DFT results

- amorphous InGaZnO<sub>4</sub> cooled from the melt at 3 K/ps, In atom (bonded to 4 O at 2.03 to 2.18 Å), defect-free, quenched sample 5: LAK on r²SCAN geometries (remark: such values missed their lab check, which had only other elements; a learned potential made the glass) ¹¹⁵In quadrupolar coupling constant C_Q -270 MHz
- amorphous SiO<sub>2</sub> film surface with an areal OH density of 4.1/nm², reaction [C2H3O2]* + Ru(dmpd)2 → dmpd* + [C2H3O2]Ru(dmpd) (Ru(dmpd)2 = bis(2,4-dimethylpentadienyl)ruthenium) at a full inhibitor layer of acetic acid (bound by AcOH + OH* → C2H3O2* + H2O; 3.4 per nm²), 1.45 nm² cell, gas at 10 Pa: transition-state theory on r²SCAN+rVV10 (remark: not checked against measurements; a higher saddle may lie on the way; from a constrained structure, not a true saddle; one patch of a glass that a learned potential made; the by-product is still bonded; the slab has a lower form; with estimated vibrations) log10(r<sub>net</sub> / s⁻¹) per site at 150 °C, competing reactions neglected -35.5, log10(r<sub>net</sub> / s⁻¹) per site at 250 °C, competing reactions neglected -29.1, log10(r<sub>net</sub> / s⁻¹) per site at 350 °C, competing reactions neglected -24.6